Simulation summary

At the transition-state theory on ωB97M-V//r2SCAN+rVV10 level, HfCl4 adsorbed on a full inhibitor layer of pinacolborane (bound by HBpin + H* → BC6H12O2* + H2; 3.3 per nm²) on amorphous HfO2 with 6.7 OH per nm² (1.19 nm² cell) (remark: not checked against measurements; one patch of a glass that a learned potential made; with estimated vibrations) shows a log10 of the rate constant of molecular desorption in s⁻¹ (150 °C) of 11.8 and a log10 of the rate constant of molecular desorption in s⁻¹ (250 °C) of 12.8.